According to HSE06 hybrid DFT, the (110) face of Ba3Ti2O7 (barium titanium oxide) (Fmm2, no. 42) (terminated by a half layer of O over BaO, a half layer of O and Ti, from the bulk band edges) has an ionization potential (IP) of 6.2 eV.
At the r2SCAN+U level, the (121) face of orthorhombic LaCrO3 (terminated by 4 O over O, from the bulk band edges) shows an ionization potential (IP) of 5.5 eV.
At the HSE06 hybrid DFT level, the (101) face of LaCuOTe (P4/nmm, no. 129) (terminated by La over CuO, from the bulk band edges) shows an ionization potential (IP) of 3.2 eV.
According to r2SCAN meta-GGA, the (10-12) face of BaNb4O11 (barium niobium oxide) (P6_322, no. 182) (terminated by O over O and 2 Nb, from the bulk band edges) has an ionization potential (IP) of 6.7 eV.
According to HSE06 hybrid DFT, the (001) surface of Bi4MnS7 (C2/m) (ending in S over Bi, from the bulk band edges) has an ionization potential (IP) of 5.4 eV.
At the HSE06 hybrid DFT level, the (010) face of Ag2CdSnTe3S (Cm, no. 8) (terminated by Ag over 2 Te, from the bulk band edges) shows an ionization potential (IP) of 5.7 eV.
According to HSE06 hybrid DFT, the (101) face of tetragonal Ba2YCu3O6 (P4/mmm, no. 123) (terminated by CuO over Ba, from the bulk band edges) has an ionization potential (IP) of 4.6 eV.
At the r2SCAN meta-GGA level, the (10-1) face of α-Zr2O(PO4)2 (terminated by ZrO3 over O, from the bulk band edges) shows an ionization potential (IP) of 7.4 eV.
At the r2SCAN+rVV10 level, the (001) face of ordered Cd0.25Zn0.75Se (P-4m2, no. 115) (terminated by a half layer of Zn over Se, Zn, Se and Zn, from the bulk band edges) shows an ionization potential (IP) of 5.7 eV.
According to HSE06 hybrid DFT, the (001) surface of Zn2Si2AsP3 (C2) (ending in half a plane of As over Zn, from the bulk band edges) has an ionization potential (IP) of 5.2 eV.
According to r2SCAN+rVV10, the (001) face of Rb2CuBr2Cl2 (Cmce, no. 64) (terminated by Cl over Rb2CuBr2, from the bulk band edges) has an ionization potential (IP) of 6.3 eV.
According to HSE06 hybrid DFT, the (010) face of BaZnP2O7 (P-1, no. 2) (terminated by ZnO2 over O, from the bulk band edges) has an ionization potential (IP) of 8.1 eV.
At the r2SCAN meta-GGA level, the (001) face of VP4 (vanadium phosphide) (C2/c, no. 15) (terminated by 2 P over V, from the bulk band edges) shows an ionization potential (IP) of 5.2 eV.
At the HSE06 hybrid DFT level, the (112) surface of cristobalite-type BAsO4 (I-4) (ending in O over 2 O, from the bulk band edges) shows an ionization potential (IP) of 11.1 eV.
At the HSE06 hybrid DFT level, the (010) face of CsH3P2O6 (P-1, no. 2) (terminated by H (out of CsH) over a half layer of H2O2 and O, from the bulk band edges) shows an ionization potential (IP) of 8.4 eV.
According to r2SCAN+U, the (010) face of Tutton salt Cs2Cr(SO4)2·6H2O (terminated by O over H, from the bulk band edges) has an ionization potential (IP) of 4.1 eV.
According to r2SCAN+rVV10, the (11-20) face of ordered Mg0.2Cd0.8Te (R3m, no. 160) (terminated by MgCd4Te5 over MgCd4Te5, from the bulk band edges) has an ionization potential (IP) of 5.6 eV.
At the HSE06 hybrid DFT level, the (001) surface of Ba2GdCl7 (P21/c) (ending in Cl over Ba, Cl and Cl, from the bulk band edges) shows an ionization potential (IP) of 7.5 eV.
At the HSE06 hybrid DFT level, the (001) face of double perovskite NaNd2IrO6 (terminated by 0.5 O (out of 2 O) over NdO, NdO, 2 O, NaIr, 2 O, NdO, NdO, 2 O and NaIr, from the bulk band edges) (remark: 4f levels left out) shows an ionization potential (IP) of 5.7 eV.
At the HSE06 hybrid DFT level, the (110) face of BiIrSe (bismuth iridium selenide) (P2_13, no. 198) (terminated by Bi over BiIrSe, from the bulk band edges) shows an ionization potential (IP) of 4.9 eV.
According to HSE06 hybrid DFT, the (10-10) surface of 2H-SiC (P63mc) (ending in SiC over SiC, from the bulk band edges) has an ionization potential (IP) of 6.1 eV. In the lab, SiC (phase not stated) shows an ionisation energy of 6.5 eV (approximate value).
At the r2SCAN+rVV10 level, the (010) face of Bi2AlSe2BrCl4 (P-1, no. 2) (terminated by a half layer of Br over Cl, from the bulk band edges) shows an ionization potential (IP) of 6.4 eV.
According to r2SCAN+U, the (101) surface of Mg2NiO3 (Immm) (ending in MgO over NiO, from the bulk band edges) has an ionization potential (IP) of 5.0 eV.
At the r2SCAN+rVV10 level, the (10-12) face of SrMg2Sb2 (strontium magnesium antimonide) (P-3m1, no. 164) (terminated by Sb over Mg, from the bulk band edges) shows an ionization potential (IP) of 4.5 eV.